MS-B86bl predicts that CuAsSe<sub>4</sub> [#12] (remark: doubtful: it includes the strain energy of another functional's geometry) has an E<sub>f</sub> of 0.13 eV/atom.
DFT (r2SCAN) predicts that Ga<sub>2</sub>Li<sub>3</sub>Ni<sub>3</sub> [#47] has an E<sub>f</sub> of -0.23 eV/atom.
DFT (PBEsol) predicts that AlRu<sub>2</sub>Nb [#225] has an E<sub>f</sub> of -0.63 eV/atom.
RPA@r²SCAN gives AlInB<sub>2</sub>N<sub>4</sub> [#156] an E<sub>f</sub> of -0.45 eV/atom.
hybrid DFT (HSE06) predicts that Al<sub>2</sub>BN<sub>2</sub>Sb [#156] (remark: doubtful: it includes the strain energy of another functional's geometry) has an E<sub>f</sub> of -0.49 eV/atom.
rMS-RPBEl predicts that Cu<sub>4</sub>CdBaO<sub>6</sub> [#25] (remark: doubtful: it includes the strain energy of another functional's geometry) has an E<sub>f</sub> of -0.83 eV/atom.
optPBE-vdW gives MgCr<sub>4</sub>Mo [#216] an E<sub>f</sub> of 0.15 eV/atom.
DFT (r2SCAN) gives PdFe<sub>5</sub>Pt<sub>2</sub> [#44] (remark: doubtful: it includes the strain energy of another functional's geometry) an E<sub>f</sub> of -0.03 eV/atom.
DFT (PBEsol) gives Hg<sub>4</sub>Mg<sub>2</sub>Se<sub>5</sub>S [#1] an E<sub>f</sub> of -0.54 eV/atom.
DFT (r2SCAN) predicts that Sn<sub>2</sub>Pb<sub>2</sub>SeTe<sub>3</sub> [#12] has an E<sub>f</sub> of -0.41 eV/atom.
DFT (PBEsol) predicts that Al<sub>10</sub>Ru<sub>2</sub>NbTaTi<sub>2</sub> [#139] has an E<sub>f</sub> of -0.31 eV/atom.
DFT (PBEsol) gives In<sub>4</sub>CuAg [#12] (remark: doubtful: it relaxed to a cell whose proportions differ from the given one's by over 8%) an E<sub>f</sub> of 0.03 eV/atom.
mBEEF predicts that GaIn<sub>4</sub>Sb<sub>4</sub>As [#119] has an E<sub>f</sub> of -0.20 eV/atom.
rev-vdW-DF2 predicts that B3N2Sb [Fmm2] has an E<sub>f</sub> of -0.09 eV/atom.
DFT (LDA) predicts that CSi<sub>3</sub> [#115] (remark: doubtful: it includes the strain energy of another functional's geometry) has an E<sub>f</sub> of 0.19 eV/atom.
r²SCAN+D4 predicts that C<sub>14</sub>H<sub>20</sub>AuF<sub>12</sub>N<sub>2</sub>O<sub>2</sub> [#13] has an E<sub>f</sub> of -0.71 eV/atom.